Calculated properties

In3GaSe2S2 [R3m], biaxially strained by +1% in the (0001) plane / HSE06+D3(BJ) / cell volume per atom: 26 Å3/atom
MgAg2Se4 [I41/a] / PET-OMAD-S (machine-learned potential) / cell volume per atom: 22 Å3/atom
BaSrSeSO8 [P3m1] / r²SCAN / cell volume per atom: 18 Å3/atom
Ir4Cu3 [R3] / GGA-PBEsol / cell volume per atom: 13 Å3/atom